Simulation summary

Sr2CuWO6 [I4/m], (100) surface, 8.0 Å film / DFT-LDA (remark: doubtful) / E_vac − E_F: 5.3 eV
BeO [P42/mnm], Rh substituting for Be, 1 in 16 / DFT (PBEsol) / substitutional energy: 9.0 eV
(001) AuSnSb surface [P2_13, cubic], 6.6 Å thick / HSE06 hybrid DFT (remark: doubtful: the cells may differ in a second way, such as a distortion that only some of them made, so their differences needn't come from the stated change) / E_vac − E_F: 4.4 eV
CaMnFeGe2 [I-4m2], (100) surface, 3.9 Å film / DFT (PBEsol) / mean nearest-neighbour distance: 2.497 Å / geometric slab thickness excluding atomic radii: 2.937 Å / closest atom–atom distance: 2.318 Å
NaGeF2Br [P2_1/m, monoclinic] / rSCAN / hole effective mass (harmonic mean over directions): 1.703 m0
half-Heusler HoPdBi / r2SCAN meta-GGA / net spin moment: 1.2 Bohr magnetons per atom
Pt2AuZn3 [P4/mmm, tetragonal] / r2SCAN meta-GGA / V/N: 15 Å³ per atom
InGeTe3 [R-3, rhombohedral], freestanding sheet, layer count 2 / r²SCAN+D3(BJ) / cleavage energy: 0.3 J m⁻²